Calculated properties

PET-OMat-S (machine-learned potential) run on TiMo6 (R-3m, #166) (remark: without LO-TO splitting) finished: highest zone-center phonon frequency = 273 cm-1